| Compound | Space group | System | Theory | Remark | Result |
|---|---|---|---|---|---|
| organosilicate glass (SiCOH) with 25% of its bridges as Si-CH$_{2}$-Si (Si$_{32}$C$_{16}$O$_{48}$H$_{32}$ model) | - | reaction Si-C + H2S → Si-SH + H-C of one molecule with one Si-C bond, single site chosen for a low-energy transition state: bond length 1.85 Å, Si under attack with 2 O and 2 C neighbors, departing C with 2 H and 2 Si neighbors and angles to the bond of 106°, 111° and 114° | r2SCAN+rVV10 | this method missed its lab check on reaction energies; the glass is a bond-switching model | Δ$_{r}$E relative to the infinitely separated molecule and glass, negative if exoergic 0.33 eV |
| CoAl (cobalt aluminide) | Pm$\bar{3}$m, No. 221 | (111) surface plane, complementary Al and Co terminations from cleaving a 0.81 Å interplanar gap, 16.3 Å slab, geometry optimized with 1×1 periodicity | r2SCAN | - | work function (on the side cut with Co outermost) 4.4 eV |
| cluster of 3 Sn atoms on the clean β-Si$_{3}$N$_{4}$(0001) surface | - | lowest-energy geometry found, no chemical reaction with the support | r2SCAN+rVV10 | this method missed its lab check; the surface is metastable, as it has a lower form | per-atom dissociation energy of the supported cluster into isolated adatoms 0.41 eV; E_(N−1) + E$_{1}$ − E$_{N}$ (adsorbed clusters and isolated adatom) 0.72 eV; per-atom atomization energy of the supported cluster, to free atoms and the bare surface 4.41 eV |
| a-Ga-Zn-O (cation ratio Ga:Zn = 1:1) | - | O atom (bonded to 2 Ga and 1 Zn; 2.53 Å from the defect) at an O vacancy with one H 2.4 Å away (charge -1; as H on metal; the missing O was bonded to 1 Ga and 2 Zn; the metals nearest to the vacant site are Ga at 1.4 Å, Zn at 1.6 Å, Zn at 1.7 Å, Ga at 3.3 Å and Ga at 3.4 Å) | HSE06 on r2SCAN geometries | such values missed their lab check; a learned potential made the glass; metals trap two of the electrons | ¹⁷O QCC (C_Q) 3.58 MHz |
| gaseous SnMeI2 | - | name: diiodo(methyl)tin | binary-encounter-Bethe (BEB) theory on G0W0 levels//ωB97X-D3(BJ) | this method missed its lab check | peak electron-impact TICS 19.0 Å² |
| hafnon (hafnium silicate) | - | Hf-site La next to Si-site B, charge 0, Cs symmetry, local vibrational mode: the 2nd highest of 3 | RPBE at r2SCAN's lattice | its lab check passed, but had no case like this; may lie within the host's longitudinal optical band | harmonic wavenumber ν̃ 1154 cm⁻¹ |
| pre-reaction complex of the gas-phase ligand exchange InH$_{2}$(CH$_{3}$) + AlH$_{3}$ → InH$_{3}$ + AlH$_{2}$(CH$_{3}$) | - | spin-zero state | ωB97X-D3(BJ) | - | Al-C bond distance (bond that forms during the reaction) 4.04 Å; Al-C MBO (bond formed on reaction) 0.00 |
| HCHO* → CH$_{2}$* + O* on Ru(0001) with 2.9 trimethylenemethane units per nm² preadsorbed | - | 1.02 nm² cell, tmm: trimethylenemethane | r2SCAN+rVV10//rev-vdW-DF2 | the same calculation in rev-vdW-DF2 missed its lab check on clean surfaces' barriers | forward activation barrier from the adsorbed reactant 1.20 eV; activation barrier for the back reaction starting from separately adsorbed products 2.18 eV; transition-state destabilisation relative to the clean surface, both energies referenced to the gas (positive = less stable) 0.57 eV |